First-principles data

Calculations on rhombohedral SnSbSe₃ (R3m) with r2SCAN+rVV10 yield an average Bader volume of Sn of 20.5 Å³, an average Bader volume of Sb of 22.2 Å³ and an average Bader volume of Se of 29.7 Å³.